When a Zn atom (bonded to 4 O; 2.56 Å from the defect) at interstitial H (charge -1; as a hydroxyl; nearest metals Zn at 2.4 Å, Zn at 2.5 Å, Zn at 2.6 Å, In at 3.1 Å and Ga at 3.3 Å) in a-InGaZnO4 (low density, 5.24 g/cc) is calculated with HSE06 on r2SCAN geometries (remark: such values missed their lab check; a learned potential made the glass; metals trap two of the electrons, and in HSE06 such forms are almost never as stable as charge +1; includes a lasting rearrangement of the glass), the ⁶⁷Zn quadrupole coupling constant (C_Q) is -33.6 MHz.